Computed values

r²SCAN predicts that Zn2In4Se7S (R3m) has a G of 26 GPa and a Young's modulus (Y) of 69 GPa.
PBEsol predicts that the (150) surface of C49 TiSi2 (Cmcm) has a γ_surf of 1.97 J/m².
G0W0 with the Bethe-Salpeter equation (from r2SCAN) gives Li2MgBr4 (Fmmm) a lowest direct exciton energy (G0W0+BSE) of 5.91 eV and a theoretical binding energy of the exciton associated with the optical gap of 0.90 eV.
r²SCAN predicts that Hf4As8O27 (P1) has a bulk modulus B of 23 GPa.
r²SCAN gives the (0001) surface of PbSb2O6-type SrSb2O6 an E_vac − E_VBM of 4.99 eV.
r²SCAN gives SrHg4In2 (I4/mmm) a ΔHf of -0.24 eV atom⁻¹.
r2SCAN+rVV10 gives HgF2 (P42/mnm) an interband spacing to the next-higher band at the electron band edge of 4.57 eV, a minimum splitting between the top two valence bands near the VBM of 0.00 eV, an effective hole mass mh* along the direction of smallest mass of 1.33 m_e, a largest principal effective mass of holes of 2.66 m_e, a depth of the highest opposite-spin valence state below the valence band maximum of 0.00 eV and a splitting between the top two valence bands at the VBM of 1.19 eV.
HSE06 gives Ca2Ta2O7 (Fd-3m) a theoretical minimum vertical gap between the valence and conduction bands of 3.85 eV, a ρ of 6.48 g cm⁻³ and an energy relative to competing phases of 14 meV/atom.
r2SCAN+rVV10 predicts that the (0001) surface of KLuO2 (P63/mmc) has a semilocal IP of 1.22 eV and a semilocal electron affinity χ = E_vac − EC of -3.04 eV.
r2SCANh predicts that Mg5HfNb5BO21 (Cc) has a theoretical minimum vertical gap between the valence and conduction bands of 4.13 eV, a ρ of 4.33 g cm⁻³ and an energy relative to competing phases of 120 meV/atom.
r²SCAN gives CsCu2VSe4 (Pma2) a magnetic moment per atom of 0.00 Bohr magnetons per atom.
r²SCAN predicts that CuRhVO6 (P-421m) has a ΔHf of -1.39 eV atom⁻¹.